When AgSnSb2Te4 in P2/m, #10 is calculated with r2SCAN+rVV10, the silver 4d occupation number per atom is 9.9, the barycentre of the filled part of the Ag 4d band referenced to the Fermi energy is -4.66 eV, the tin 5s occupation number per atom is 1.8, the barycentre of the filled part of the Sn 5s band referenced to the Fermi energy is -6.87 eV, the tin 5p occupation number per atom is 2.2 and the antimony 5s occupation number per atom is 1.9.

When Zr(SeO3)2 in P21/c is calculated with r2SCAN meta-GGA, the zirconium 4d occupation number per atom is 1.8, the centroid of the occupied Zr 4d PDOS (E_VBM = 0) is -3.48 eV, the selenium 4p occupation number per atom is 2.0, the centroid of the occupied Se 4p PDOS (E_VBM = 0) is -4.64 eV, the oxygen 2p occupation number per atom is 4.9 and the centroid of the occupied O 2p PDOS (E_VBM = 0) is -2.42 eV.

When Rb4NaHg3F12 in Im-3m, #229 is calculated with r2SCAN meta-GGA, the rubidium 4p occupation number per atom is 6.0, the barycentre of the filled part of the Rb 4p band referenced to the Fermi energy is -8.76 eV, the mercury 5d occupation number per atom is 9.8, the barycentre of the filled part of the Hg 5d band referenced to the Fermi energy is -4.64 eV, the fluorine 2p occupation number per atom is 5.7 and the barycentre of the filled part of the F 2p band referenced to the Fermi energy is -2.67 eV.

We ran r2SCAN meta-GGA on Sr2Zn3InSn4 in P-4m2, #115 and found that its tin 5s occupation number per atom is 1.6, its barycentre of the filled part of the Sn 5s band referenced to the Fermi energy is -7.63 eV, its tin 5p occupation number per atom is 3.5 and its barycentre of the filled part of the Sn 5p band referenced to the Fermi energy is -2.93 eV.

When Y3Rh3In2Sn in Amm2, #38 is calculated with r2SCAN meta-GGA, the yttrium 4d occupation number per atom is 2.0, the barycentre of the filled part of the Y 4d band referenced to the Fermi energy is -2.36 eV, the rhodium 4d occupation number per atom is 8.5, the barycentre of the filled part of the Rh 4d band referenced to the Fermi energy is -2.28 eV, the indium 5s occupation number per atom is 1.1 and the barycentre of the filled part of the In 5s band referenced to the Fermi energy is -5.96 eV.

We ran r2SCAN meta-GGA on Rb3K2IO6 in C2/m, #12 and found that its rubidium 4p occupation number per atom is 5.9, its centroid of the occupied Rb 4p PDOS (E_VBM = 0) is -10.34 eV, its potassium 3p occupation number per atom is 6.0, its centroid of the occupied K 3p PDOS (E_VBM = 0) is -12.11 eV, its iodine 5p occupation number per atom is 1.5 and its centroid of the occupied I 5p PDOS (E_VBM = 0) is -5.30 eV.

When Sr2LaInSe4 in P2/m, #10 is calculated with r2SCAN+rVV10, the lanthanum 5d occupation number per atom is 1.7, the lanthanum 4f occupation number per atom is 0.2, the centroid of the occupied La 4f PDOS (E_VBM = 0) is -2.67 eV, the indium 5s occupation number per atom is 1.9, the centroid of the occupied In 5s PDOS (E_VBM = 0) is -3.18 eV and the indium 5p occupation number per atom is 1.1.

We ran r2SCAN meta-GGA on Cu5ZnGa2 in I4/mmm, #139 and found that its copper 3d occupation number per atom is 9.8, its barycentre of the filled part of the Cu 3d band referenced to the Fermi energy is -3.51 eV, its zinc 3d occupation number per atom is 10, its barycentre of the filled part of the Zn 3d band referenced to the Fermi energy is -7.79 eV, its gallium 4s occupation number per atom is 1.2 and its barycentre of the filled part of the Ga 4s band referenced to the Fermi energy is -7.37 eV.

When SrMgIrZn2 in P4/mmm is calculated with r2SCAN meta-GGA, the iridium 5d occupation number per atom is 8.8, the barycentre of the filled part of the Ir 5d band referenced to the Fermi energy is -2.49 eV, the zinc 3d occupation number per atom is 10 and the barycentre of the filled part of the Zn 3d band referenced to the Fermi energy is -6.89 eV.

When Ba4RhAuZn2 in P-6m2 is calculated with r2SCAN+rVV10, the barium 5p occupation number per atom is 6.0, the barycentre of the filled part of the Ba 5p band referenced to the Fermi energy is -14.31 eV, the rhodium 4d occupation number per atom is 9.0, the barycentre of the filled part of the Rh 4d band referenced to the Fermi energy is -1.86 eV, the gold 5d occupation number per atom is 9.8 and the barycentre of the filled part of the Au 5d band referenced to the Fermi energy is -4.98 eV.

We ran r2SCAN meta-GGA on IrGe4 in P3121 and found that its iridium 5d occupation number per atom is 8.0, its barycentre of the filled part of the Ir 5d band referenced to the Fermi energy is -3.55 eV, its germanium 4s occupation number per atom is 1.5, its barycentre of the filled part of the Ge 4s band referenced to the Fermi energy is -8.37 eV, its germanium 4p occupation number per atom is 2.5 and its barycentre of the filled part of the Ge 4p band referenced to the Fermi energy is -4.03 eV.

When BaBi(PO4)2 in P-3, #147 is calculated with r2SCAN meta-GGA, the phosphorus 3p occupation number per atom is 1.1, the centroid of the occupied P 3p PDOS (E_VBM = 0) is -5.29 eV, the oxygen 2p occupation number per atom is 5.0 and the centroid of the occupied O 2p PDOS (E_VBM = 0) is -3.16 eV.

When Ti6C3O2N in C2/m is calculated with r2SCAN meta-GGA, the nitrogen 2p occupation number per atom is 4.2 and the barycentre of the filled part of the N 2p band referenced to the Fermi energy is -5.16 eV.

We ran r2SCAN+rVV10 on C3H5N4NaO6 in P21/c, #14 and found that its hydrogen 1s occupation number per atom is 0.6 and its centroid of the occupied H 1s PDOS (E_VBM = 0) is -7.36 eV.

When La2I5 in P21/m, #11 is calculated with r2SCAN+rVV10, the lanthanum 5d occupation number per atom is 1.9, the lanthanum 4f occupation number per atom is 0.2, the centroid of the occupied La 4f PDOS (E_VBM = 0) is -2.59 eV, the iodine 5p occupation number per atom is 5.2 and the centroid of the occupied I 5p PDOS (E_VBM = 0) is -3.70 eV.

When Ni5Ga2Sn in I4/mmm, #139 is calculated with r2SCAN meta-GGA, the tin 5s occupation number per atom is 1.4, the barycentre of the filled part of the Sn 5s band referenced to the Fermi energy is -8.63 eV, the tin 5p occupation number per atom is 2.9 and the barycentre of the filled part of the Sn 5p band referenced to the Fermi energy is -4.50 eV.